First-principles data

PBEsol on HSE06 geometries run on 4H-SiC (P6_3mc), F at an interstitial site next to Cl on the C site, 4H polytype, charge -1, spin 1/2, on the hexagonal site of C, about C1 symmetry, nucleus: Si with 3 C at 1.83 to 1.84 Å, 1 Cl at 2.53 Å and 2 Si at 2.64 Å, with the most spin finished: spin density integrated over the atom's Voronoi cell = 0.223 electrons
rev-vdW-DF2 with HSE06 band edges run on zinc-blende ZnSe (F-43m), Pd on the Zn site, Δμ_i = 0 for all elements, relative to the elemental phases (remark: not checked against measurements) finished: defect formation enthalpy with the Fermi energy at midgap = 2.42 eV, lowest-formation-energy charge state at midgap = 0.00 e
RPBE on r2SCAN geometries run on OsAl (Pm-3m), In on the Os site, chemical-potential range limited by precipitation of the pure elements or by vacancies forming spontaneously, without other compounds as competing phases (remark: not checked against measurements) finished: solution energy of In under Os-rich conditions, relative to bulk In = 1.34 eV, solution energy of In under Al-rich conditions, relative to bulk In = 0.62 eV
r²SCAN run on Pca2₁ Hf0.25Zr0.75O2 with 6.25% Gd on cation sites, compensated by vacancies on 1.56% of O sites, fully relaxed, single Zr23Hf7Gd2O63 SQS (remark: not checked against measurements) finished: Hill average of the bulk modulus, K_H = 201 GPa, G_H = 99 GPa